{"compound": "zinc blende gallium phosphide", "space_group": "F-43m, #216", "system": "O-N pair (O_P–N_P), charge +1, atom: Ga with 1 N at 1.96 Å and 2 P at 2.34 Å, 2.0 Å from the defect", "method": "r2SCAN", "net Bader charge on Ga in the ground state [e]": 0.98, "change in Ga Bader charge relative to the perfect crystal [e]": 0.18}
{"compound": "β-Ga2O3", "space_group": "C2/m", "system": "C on O's site next to Zr on Ga's site, charge -1, on the Ga site with 6 O at 1.94 to 2.08 Å and the O site with 4 Ga at 1.87 to 2.08 Å", "method": "r2SCAN", "Ga Bader charge (one atom, 2.6 Å from the defect center) [e]": 1.68, "⟨q_Bader⟩ over 2 O atoms at 3.1 Å from the defect centre [e]": -1.31, "⟨q_Bader⟩ over 3 O atoms at 3.2 Å from the defect centre [e]": -1.31, "⟨q_Bader⟩ over 2 O atoms at 3.8 Å from the defect centre [e]": -1.31, "O Bader charge (one atom, 4.0 Å from the defect center) [e]": -1.31}
{"compound": "α-gallium nitride", "system": "F-Be pair (F_i–Be_Ga), in the q = 0 charge state", "method": "r2SCAN", "Ga Bader charge (one atom, 3.2 Å from the defect center) [e]": 1.61, "Ga Bader charge (one atom, 3.3 Å from the defect center) [e]": 1.61, "N Bader charge (one atom, 3.4 Å from the defect center) [e]": -1.60, "Ga Bader charge (one atom, 3.4 Å from the defect center) [e]": 1.61, "⟨q_Bader⟩ over 2 Ga atoms at 3.5 Å from the defect centre [e]": 1.60}
{"compound": "cubic gallium arsenide", "system": "Si-Mg pair (Si_As–Mg_Ga), charge 0, atom: Ga with 1 Si at 2.38 Å and 3 As at 2.45 to 2.51 Å, 2.4 Å from the defect", "method": "r2SCAN", "net Bader charge on Ga in the ground state [e]": 0.49, "change in Ga Bader charge relative to the perfect crystal [e]": -0.18}